{"formula": "hexagonal NbNi₇", "sg": "P6̄m2", "xc": "mBEEF", "near-Fermi-level density of states (DOS, window half-width ≈ 0.2 eV) [states/eV per atom]": 1.337}
{"formula": "Ba2AuNiSb2", "sg": "P-6m2", "xc": "DFT-PBEsol", "near-Fermi-level density of states (DOS, window half-width ≈ 0.2 eV) [states/eV per atom]": 0.654, "G_VRH [GPa]": 25.70, "Young's modulus (Voigt–Reuss–Hill average) [GPa]": 66.70, "elastic modulus C11 [GPa]": 106.4, "elastic modulus C12 [GPa]": 59.99, "elastic modulus C13 [GPa]": 29.11}
{"formula": "tetragonal Ru₂Al₃", "sg": "I4/mmm", "case": "+1.5% uniaxial strain along [100], other dimensions held", "xc": "DFT (LDA)", "remark": "doubtful: the average over energy may be far from the value at the Fermi level itself, and can even change the other way", "near-Fermi-level density of states (DOS, window half-width ≈ 0.2 eV) [states/eV per atom]": 0.261}
{"formula": "tetragonal RuCu₃Al₄", "sg": "P4/mmm", "xc": "DFT (LDA)", "near-Fermi-level density of states (DOS, window half-width ≈ 0.2 eV) [states/eV per atom]": 0.270}
{"formula": "hexagonal Ba₆InBiSb", "sg": "P6̄", "xc": "DFT-HSE06", "near-Fermi-level density of states (DOS, window half-width ≈ 0.2 eV) [states/eV per atom]": 0.722}
{"formula": "orthorhombic V₂FeGa", "sg": "Ama2", "xc": "TASK", "near-Fermi-level density of states (DOS, window half-width ≈ 0.2 eV) [states/eV per atom]": 0.576}
{"formula": "TiSnN2H2", "sg": "P4mm", "xc": "TASK", "near-Fermi-level density of states (DOS, window half-width ≈ 0.2 eV) [states/eV per atom]": 0.191}
{"formula": "rhombohedral W₂RuAl₃", "sg": "R3̄m", "xc": "DFT-r2SCAN", "near-Fermi-level density of states (DOS, window half-width ≈ 0.2 eV) [states/eV per atom]": 0.467}